Simulation summary

Task: estimate the DFT-r2SCAN result for Ba2EuCu3O6 (space group P4/mmm).
Answer: cell volume per atom 15 Å³ per atom

Task: estimate the evGW0 result for BaBe₂B₂O₆ (space group Fddd, no. 70).
Answer: theoretical VBM–CBM gap 9.1 eV

Task: estimate the DFT-PBE result for intermetallic EuPt₃In (space group R3̄m, no. 166).
Answer: ΔEf -0.7 eV/atom

Measurements on CaO2 (I4/mmm) find a density of 3.23 g/cm³.
Q: What does DFT-r2SCAN give for the calcium oxide CaO₂ (space group Pa3̄, no. 205)?
A: The D_calc is 3.02 g/cm3, the formation energy ΔEcp relative to the most competing phases is 67 meV per atom and the cohesive energy of the solid is 4.68 eV/atom.

Q: What does DFT-r2SCAN give for LaB₃O₆ (space group C2, no. 5)?
A: The ion-clamped dielectric constant (r²SCAN) is 3.03.

Q: What does r2SCAN+rVV10 give for Li6Pr2BC (space group C2/m) (remark: 4f moments left out)?
A: The magnetic moment is 0.0 μB per atom.

Q: What does DFT-PBE give for the scandium nickel silicide Sc₂NiSi (space group Amm2, no. 38)?
A: The cell volume per atom is 18 Å³ per atom.

Task: estimate the r2SCAN+rVV10 result for VFeSb (space group F-43m) (no spin).
Answer: theoretical smallest direct band-gap energy Eg,dir 1.24 eV